Computed values

We ran HISS on interstitial F in amorphous InGaZnO4 of low density (4.75 g/cm³) (at a site where it rests at charge -1 as a fluoride ion, with F bonded to Zn at 1.93 Å, In at 2.25 Å, Fermi level at the conduction band minimum, against ½F2) (remark: a learned potential made the glass; not checked against measurements; one site in one model) and found that its energy required to form the defect in charge state -1 is -4.29 eV. When CH₂CH₂I adsorbed on Ir(111) with an F precoverage of 11.6 nm⁻² (surface cell area 1.03 nm²) is calculated with r2SCAN+rVV10//rev-vdW-DF2 (remark: the same calculation in rev-vdW-DF2 missed its lab check on clean surfaces), the formation energy E_f with respect to gaseous CH₄, HI and H₂ is -0.91 eV and the ΔE_ads relative to the clean surface (positive = weaker adsorption) is -1.24 eV. When a Si vacancy near the SiO₂/4H-SiC(112̄0) interface (2.3 Å into the 4H-SiC from interface 1, at a site bonded to 4 C, Fermi level at the VBM of 4H-SiC, against Si) is calculated with HISS (remark: one site in one model; the defect moves or rebonds away from this site; its rebonding leaves an atom further out short of a bond; not checked against measurements), the formation energy of the +2 charge state is 3.66 eV and the formation energy of the +1 charge state is 4.92 eV. We ran r2SCAN+rVV10//rev-vdW-DF2 on SiCl₂CH₃/MoSi₂(110) (tetragonal phase, Mo/Si-terminated) (remark: the same calculation in rev-vdW-DF2 missed its lab check) and found that its formation energy referenced to gas-phase CH₄, SiH₄, HCl and H₂ is -2.89 eV. We ran r2SCAN meta-GGA on interstitial H near the interface of amorphous SiO2 on β-Ga2O3(010) (0.0 Å into the β-Ga2O3 from interface 2, bonded to 1 O at charge +1, bonded to 1 Ga at charge -1, Fermi level at the VBM of β-Ga2O3, against H2 molecules) (remark: one site in one model; not checked against measurements) and found that its formation energy of the +1 charge state is -4.06 eV and its formation energy of the -1 charge state is 2.70 eV. When TiF adsorbed on Al-terminated γ-TiAl(110) precovered with 17.5 Al per nm² (surface cell area 1.37 nm²) is calculated with RPBE//rev-vdW-DF2 (remark: the same calculation in rev-vdW-DF2 missed its lab check on clean surfaces), the reaction energy of formation from solid titanium, gaseous HF and gaseous H₂ is -1.60 eV. We ran HISS on Ga substituting for Al near the a-Al₂O₃/a-InGa₃Zn₂O₈ interface (1.2 Å into the amorphous Al2O3 from interface 2, at a site bonded to 4 O, Fermi level at the VBM of amorphous InGa3Zn2O8, against α-Ga and fcc Al) (remark: one site in one model; includes a wider rearrangement of the stack; a hybrid's energy for a metal is a doubtful reference; not checked against measurements) and found that its formation energy of the 0 charge state is 2.91 eV. We ran DD-PBE0 on F-doped amorphous In-Ga-O (one F_O, In:Ga = 1:2) (mean across sites, E_F at CBM, reservoirs ½F₂ and ½O₂) (remark: a learned potential made the glass; not checked against measurements; some sites trap no further electrons) and found that its energy required to form the defect in charge state +1 is -0.07 eV.